crystal; symmetry; case; method; superconducting transition temperature from anisotropic Eliashberg theory in r2SCAN, including any correction for spin-orbit coupling [K]
TiNb2Mo3Ga2; C2; spin-orbit: if heavy; anisotropic Eliashberg theory in r2SCAN; 17.9